First-principles data

| Compound | Space group | Case | Method | Result | experiment |
|---|---|---|---|---|---|
| MnMg3SeTe3 | Amm2 | at 4 GPa | GGA-PBEsol | a-axis lattice constant 4.330 Å; b-axis length 8.604 Å; cell length c 12.10 Å; ρ_calc 4.345 g/cm^3; average nearest-neighbor distance 2.586 Å; mean distance d_avg of the 4 nearest atoms from the Mg site 2.665 Å | - |
| In2TeSe | P4/mmm | at 1.5 GPa | r²SCAN | a-axis lattice constant 3.674 Å; cell length c 7.524 Å; ρ_calc 7.132 g/cm^3; average nearest-neighbor distance 3.169 Å; shortest In–neighbor distance in the first coordination shell 3.130 Å; distance from indium to the furthest atom in its first coordination sphere 3.674 Å | - |
| monoclinic MoSSe | #8 | biaxial ε_∥ = +1.5%, (100) plane | PBE+D3(BJ) | a-axis lattice constant 25.37 Å; b-axis length 3.260 Å; cell length c 5.642 Å; ρ_calc 6.041 g/cm^3; average nearest-neighbor distance 2.451 Å; shortest S–neighbor distance in the first coordination shell 2.402 Å | - |
| tetragonal MgAg2SiS4 | #82 | - | GGA-PBEsol | a-axis lattice constant 5.606 Å; cell length c 10.72 Å; ρ_calc 3.907 g/cm^3; average nearest-neighbor distance 2.271 Å; shortest Mg–neighbor distance in the first coordination shell 2.439 Å; distance from magnesium to the furthest atom in its first coordination sphere 2.439 Å | - |
| tetragonal Na2CaV2O7 | #139 | - | PBE+U | a-axis lattice constant 3.855 Å; cell length c 19.15 Å | - |
| LaFe2BSi | Cmcm | - | GGA-PBE | a-axis lattice constant 4.084 Å; b-axis length 10.68 Å; cell length c 6.877 Å | - |
| orthorhombic Ca4Ni2O7 | #64 | - | PBE+U | a-axis lattice constant 12.12 Å; b-axis length 5.305 Å; cell length c 10.02 Å | - |
| orthorhombic BaSrZr2O6 | #44 | - | GGA-PBE | a-axis lattice constant 5.934 Å; b-axis length 8.348 Å; cell length c 5.940 Å; ρ_calc 5.682 g/cm^3; average nearest-neighbor distance 2.219 Å | - |
| orthorhombic TaVO5 | #31 | - | GGA-PBE | a-axis lattice constant 3.764 Å; b-axis length 3.965 Å; cell length c 12.51 Å; ρ_calc 5.548 g/cm^3; average nearest-neighbor distance 1.796 Å | - |
| monoclinic Pr2Ni5B4 | #12 | - | GGA-PBE | a-axis lattice constant 9.787 Å; b-axis length 5.125 Å; cell length c 6.794 Å; cell angle beta (conventional cell) 125.6 deg | - |
| tetragonal InBAs2 | #115 | - | GGA-PBE | a-axis lattice constant 3.784 Å; cell length c 5.831 Å; ρ_calc 5.479 g/cm^3; average nearest-neighbor distance 2.302 Å; shortest In–neighbor distance in the first coordination shell 2.606 Å; distance from indium to the furthest atom in its first coordination sphere 2.606 Å | - |
| rhombohedral GeSiC2 | #160 | biaxial ε_∥ = +1%, (11-20) plane | GGA-PBEsol | a-axis lattice constant 3.176 Å; cell length c 15.62 Å; ρ_calc 4.584 g/cm^3; average nearest-neighbor distance 1.915 Å; shortest Ge–neighbor distance in the first coordination shell 1.954 Å; distance from germanium to the furthest atom in its first coordination sphere 2.006 Å | - |
| trigonal In2GaAl3N6 | #156 | - | GGA-PBE | a-axis lattice constant 3.281 Å; cell length c 16.15 Å; ρ_calc 5.120 g/cm^3; average nearest-neighbor distance 1.949 Å; shortest Ga–neighbor distance in the first coordination shell 1.945 Å; distance from gallium to the furthest atom in its first coordination sphere 1.999 Å | - |
| AgPd | P3m1 | +2.4% biaxial strain in the (11-20) plane | GGA-PBE | a-axis lattice constant 2.884 Å; cell length c 9.600 Å; ρ_calc 10.52 g/cm^3; average nearest-neighbor distance 2.792 Å; shortest Pd–neighbor distance in the first coordination shell 2.792 Å; distance from palladium to the furthest atom in its first coordination sphere 2.897 Å | - |
| brizziite (NaSbO3) | - | - | GGA-PBEsol | a-axis lattice constant 5.335 Å; cell length c 16.02 Å; ρ_calc 4.863 g/cm^3; average nearest-neighbor distance 2.063 Å | a = 5.301, c = 15.932 Å (brizziite), density = 4.8 g/cm³ (powder, commercial grade, about 95% pure) |
| monoclinic Si4GeSn3 | #3 | - | r²SCAN | a-axis lattice constant 5.864 Å; b-axis length 5.919 Å; cell length c 5.876 Å; ρ_calc 4.406 g/cm^3; average nearest-neighbor distance 2.487 Å; cell angle beta (conventional cell) 90.35 deg | - |